Simulation summary

With GGA-PBEsol, we obtain for tetragonal Na₄UO₅ (space group I4/m) a formation energy of -2.34 eV per atom. Experiment gives it a formation enthalpy of -2456.6 kJ/mol, or -2.5461 eV/atom (298.15 K, weighted average, selected value, solution calorimetry).